{"compound": "silicon (Si)", "system": "(Cr_i + In_Si) complex, charge +1, spin 2, about Cs symmetry, nucleus: Si with 4 Si at 2.32 to 2.36 Å, 4.84 Å from the atom with the most spin, mean of 2 alike", "method": "DD-PBE0 on HSE06 geometries", "net spin on the atom (in its Voronoi cell) [electrons]": 0.012}
{"compound": "α-quartz SiO2", "space_group": "P3221", "system": "Ga on Si's site next to Zr on Si's site, charge 0, spin 1/2, about C1 symmetry, nucleus: Si with 4 O at 1.60 to 1.62 Å, 4.84 Å from the atom with the most spin", "method": "DD-PBE0 on HSE06 geometries", "remark": "HSE06, which gave the structure, may spread the hole too far", "net spin on the atom (in its Voronoi cell) [electrons]": 0.000}
{"compound": "zircon (ZrSiO4)", "system": "Al_Si, charge 0, spin 1/2, about Cs symmetry, nucleus: Si with 4 O at 1.62 to 1.63 Å, 3.55 Å from the atom with the most spin, mean of 2 alike", "method": "PBEsol on HSE06 geometries", "remark": "a lower, rearranged state exists", "net spin on the atom (in its Voronoi cell) [electrons]": 0.000}
{"compound": "4H-SiC", "space_group": "P63mc", "system": "vanadium (V, which isn't a vacancy) on Si's site next to interstitial F, 4H polytype, charge +1, spin 1/2, on the quasi-cubic site of Si, about C1 symmetry, nucleus: F with 1 C at 1.44 Å and 1 V at 1.85 Å, part of the defect, 1.85 Å from the atom with the most spin", "method": "PBEsol on HSE06 geometries", "net spin on the atom (in its Voronoi cell) [electrons]": 0.020}
{"compound": "HfO2", "space_group": "Pca21", "system": "F on O's site next to Sc on Hf's site, charge +1, spin 1/2, on the O site with 3 Hf at a mean 2.10 Å, about C1 symmetry, nucleus: Hf with 7 O at 2.09 to 2.21 Å, 2.14 Å from the atom with the most spin", "method": "r2SCAN on HSE06 geometries", "remark": "a lower, rearranged state exists; the electron may be partly the host's own", "net spin on the atom (in its Voronoi cell) [electrons]": -0.013}
{"compound": "gallium phosphide (GaP)", "system": "(V_P + Te_P) complex, charge +1, spin 1/2, about C1 symmetry, nucleus: Ga with 2 P at 2.41 to 2.43 Å, 1 Ga at 2.70 Å and 1 Te at 2.89 Å, 3.46 Å from the atom with the most spin", "method": "HSE06", "remark": "this charge is never the stable one", "net spin on the atom (in its Voronoi cell) [electrons]": 0.063, "net s spin on the atom (in its PAW sphere) [electrons]": 0.010, "net p spin on the atom (in its PAW sphere) [electrons]": 0.022, "net d spin on the atom (in its PAW sphere) [electrons]": 0.011}
{"compound": "indium phosphide (InP)", "system": "Ga_P, charge 0, spin 1, about C3v symmetry, nucleus: In with 3 P at 2.54 to 2.57 Å and 1 Ga at 2.69 Å, 2.69 Å from the atom with the most spin, mean of 3 alike", "method": "r2SCAN on HSE06 geometries", "remark": "the ground state is unsure", "net spin on the atom (in its Voronoi cell) [electrons]": 0.167}
{"compound": "zinc-blende SiGe", "space_group": "F-43m, cubic", "system": "Zn_Si, an ordered alloy, charge -1, spin 1/2, about Cs symmetry, nucleus: Ge with 3 Si at 2.38 to 2.41 Å and 1 Zn at 2.39 Å, 3.93 Å from the atom with the most spin, mean of 2 alike", "method": "HSE06", "remark": "probably depends on the cell's size", "net spin on the atom (in its Voronoi cell) [electrons]": 0.030, "net s spin on the atom (in its PAW sphere) [electrons]": 0.002, "net p spin on the atom (in its PAW sphere) [electrons]": 0.017, "net d spin on the atom (in its PAW sphere) [electrons]": 0.002}
{"compound": "gallium nitride (GaN)", "system": "(V_N + Sc_Ga) complex, charge -1, spin 1, about Cs symmetry, nucleus: Sc with 3 N at 2.11 to 2.13 Å, part of the defect and with the most spin", "method": "PBEsol on HSE06 geometries", "remark": "the ground state is unsure", "net spin on the atom (in its Voronoi cell) [electrons]": 0.452}
{"compound": "aluminum nitride (AlN)", "system": "(Zr_Al + Ti_Al) complex, charge +1, spin 1/2, about Cs symmetry, nucleus: Zr with 5 N at 2.03 to 2.87 Å, part of the defect, 3.12 Å from the atom with the most spin", "method": "PBEsol on HSE06 geometries", "net spin on the atom (in its Voronoi cell) [electrons]": 0.103}
{"compound": "β-gallium oxide", "system": "Au_Ga, charge -1, spin 1/2, on the Ga site with 6 O at a mean 2.00 Å, about C1 symmetry, nucleus: Au with 5 O at 2.09 to 2.42 Å, part of the defect and with the most spin", "method": "DD-PBE0 on HSE06 geometries", "net spin on the atom (in its Voronoi cell) [electrons]": 0.590}
{"compound": "hafnium silicate (HfSiO4)", "space_group": "I41/amd, tetragonal", "system": "Mn_Hf, charge 0, spin 3/2, about C2v symmetry, nucleus: Si with 4 O at 1.60 to 1.64 Å, 2.66 Å from the atom with the most spin", "method": "DD-PBE0 on HSE06 geometries", "net spin on the atom (in its Voronoi cell) [electrons]": 0.004}
{"compound": "θ-alumina", "space_group": "C2/m, monoclinic", "system": "Hf_Al, charge 0, spin 1/2, on the Al site with 6 O at a mean 1.93 Å, about Cs symmetry, nucleus: Al with 6 O at 1.84 to 2.00 Å, 4.39 Å from the atom with the most spin", "method": "PBEsol on HSE06 geometries", "net spin on the atom (in its Voronoi cell) [electrons]": 0.009}
{"compound": "HfZrO4", "space_group": "Pc", "system": "Al on Hf's site next to F on O's site, polar orthorhombic phase, Hf and Zr in alternate (001) planes, charge -1, spin 1/2, on the O site with 2 Hf and 1 Zr at a mean 2.11 Å, about C1 symmetry, nucleus: Zr with 7 O at 2.04 to 2.30 Å, 3.55 Å from the atom with the most spin", "method": "r2SCAN on HSE06 geometries", "net spin on the atom (in its Voronoi cell) [electrons]": 0.008}
{"compound": "beta-silicon nitride", "system": "Ir_Si, charge 0, spin 1/2, about Cs symmetry, nucleus: Ir with 5 N at 1.86 to 2.49 Å, part of the defect and with the most spin", "method": "r2SCAN on HSE06 geometries", "net spin on the atom (in its Voronoi cell) [electrons]": 0.544}
{"compound": "gallium arsenide (GaAs)", "system": "(B_Ga + As_Ga) complex, charge +1, spin 1/2, about Cs symmetry, nucleus: Ga with 4 As at 2.45 to 2.49 Å, 5.72 Å from the atom with the most spin", "method": "DD-PBE0 on HSE06 geometries", "net spin on the atom (in its Voronoi cell) [electrons]": 0.022}
{"compound": "cubic Y2O3", "space_group": "Ia-3", "system": "Ge on Y's site next to Ge on Y's site, charge +1, spin 1/2, on the Y site with 6 O at a mean 2.28 Å and the Y site with 6 O at a mean 2.28 Å, about C1 symmetry, nucleus: Ge with 3 O at 1.82 to 1.89 Å, part of the defect and with the most spin", "method": "DD-PBE0 on HSE06 geometries", "remark": "this charge is never the stable one", "net spin on the atom (in its Voronoi cell) [electrons]": 0.499}
{"compound": "monoclinic zirconia", "system": "(Sr_Zr + Cl_O) complex, charge -2, spin 1/2, on the O site with 3 Zr at a mean 2.09 Å, about C1 symmetry, nucleus: Zr with 6 O at 2.03 to 2.30 Å and 1 Cl at 2.49 Å, with the most spin", "method": "HSE06", "net spin on the atom (in its Voronoi cell) [electrons]": 0.399, "net s spin on the atom (in its PAW sphere) [electrons]": 0.030, "net d spin on the atom (in its PAW sphere) [electrons]": 0.291, "net f spin on the atom (in its PAW sphere) [electrons]": 0.001}
{"compound": "cassiterite (tin dioxide)", "system": "Zn_Sn, charge +2, spin 2, about C2v symmetry, nucleus: Sn with 6 O at 2.04 to 2.07 Å, 4.71 Å from the atom with the most spin, mean of 2 alike", "method": "DD-PBE0 on HSE06 geometries", "remark": "a lower, rearranged state exists", "net spin on the atom (in its Voronoi cell) [electrons]": -0.001}
{"compound": "tetragonal strontium titanate", "space_group": "I4/mcm, tetragonal", "system": "Tc_Ti, charge -1, spin 1, about C2h symmetry, nucleus: Ti with 6 O at 1.92 to 1.99 Å, 3.9 Å from the atom with the most spin, mean of 2 alike", "method": "r2SCAN on HSE06 geometries", "remark": "some of the distortion may be the host's own", "net spin on the atom (in its Voronoi cell) [electrons]": 0.033}
{"compound": "cubic diamond (carbon)", "system": "(C_i + Ge_C) complex, charge -1, spin 1/2, about Cs symmetry, nucleus: C with 3 C at 1.33 to 1.40 Å, part of the defect and with the most spin", "method": "r2SCAN on HSE06 geometries", "net spin on the atom (in its Voronoi cell) [electrons]": 0.662}
{"compound": "diamond-cubic Ge", "space_group": "Fd-3m", "system": "S on Ge's site next to Si on Ge's site, at the measured lattice, charge +1, spin 1/2, about Cs symmetry, nucleus: Ge with 3 Ge at 2.42 Å, with the most spin", "method": "HSE06", "net spin on the atom (in its Voronoi cell) [electrons]": 0.483, "net s spin on the atom (in its PAW sphere) [electrons]": 0.050, "net p spin on the atom (in its PAW sphere) [electrons]": 0.227, "net d spin on the atom (in its PAW sphere) [electrons]": -0.001}
{"compound": "rutile (titanium dioxide)", "system": "Co_Ti, charge +1, spin 1, about C1 symmetry, nucleus: Co with 6 O at 1.81 to 1.92 Å, part of the defect, 1.81 Å from the atom with the most spin", "method": "HSE06", "remark": "this charge is never the stable one", "net spin on the atom (in its Voronoi cell) [electrons]": 0.303, "net s spin on the atom (in its PAW sphere) [electrons]": -0.005, "net p spin on the atom (in its PAW sphere) [electrons]": -0.010, "net d spin on the atom (in its PAW sphere) [electrons]": 0.296}
{"compound": "wurtzite ZnO", "space_group": "P63mc", "system": "Tc on Zn's site, charge +3, spin 1, about C3v symmetry, nucleus: Tc with 5 O at 1.83 to 2.11 Å, part of the defect and with the most spin", "method": "HSE06", "net spin on the atom (in its Voronoi cell) [electrons]": 1.533, "net s spin on the atom (in its PAW sphere) [electrons]": 0.007, "net d spin on the atom (in its PAW sphere) [electrons]": 1.478, "net f spin on the atom (in its PAW sphere) [electrons]": 0.001}
{"compound": "hexagonal La2O3", "space_group": "P-3m1", "system": "Co on La's site, charge +2, spin 3, about Cs symmetry, nucleus: La with 7 O at 2.32 to 2.77 Å, 3.39 Å from the atom with the most spin", "method": "PBEsol on HSE06 geometries", "remark": "a lower, rearranged state exists; not a gapped ground state in this method", "net spin on the atom (in its Voronoi cell) [electrons]": 0.006}